When a Zn atom (bonded to 4 O; 3.98 Å from the defect) at interstitial H (charge -1; as H on metal; nearest metals In at 1.8 Å, Zn at 1.9 Å, Zn at 2.1 Å, Zn at 2.3 Å and In at 3.2 Å) in InGaZnO4 (amorphous, quench rate = 3 K/ps) is calculated with LAK on r2SCAN geometries (remark: such values missed their lab check; a learned potential made the glass; usually not the lowest form at this charge; includes a lasting rearrangement of the glass), the C_Q (e²qQ/h) of ⁶⁷Zn is 14.1 MHz.